Computed values

According to r2SCAN+rVV10, Co3O5 [P-1] has a volume per atom of 9 Å3/atom.

According to HSE06, wurtz-stannite CdLi2SiS4 has a calculated Eg (direct) of 3.96 eV. Experiment gives it a band gap of 3.76 eV (orthorhombic).

At the r²SCAN level, RuTi2Zr [P4/mmm] shows a net magnetic moment μ of 0.0 μB/atom.

According to PBE, SnAuCs2 [I-42m] has a ΔHf of -0.3 eV per atom.

According to r²SCAN, Ca4SeS3 [Cmmm] has a net magnetic moment μ of 0.0 μB/atom.

At the r²SCAN level, RuNa2O3 [C2/m] shows a net magnetic moment μ of 0.0 μB/atom.

At the HSE06 level, CsBi2F7 [R-3m] shows a calculated Eg (direct) of 5.91 eV.

According to the learned potential PET-OMATPES, at its own relaxed structure and not DFT's, Ba2Ni2GeP [Pnma] has an equilibrium volume predicted by a machine-learned interatomic potential of 23.71 Å3/atom, an E_f (MLIP energies, MLIP-relaxed geometries) of -0.815 eV per atom and a ΔE_MLIP vs. competing phases (all phases MLIP-relaxed) of 1 meV per atom.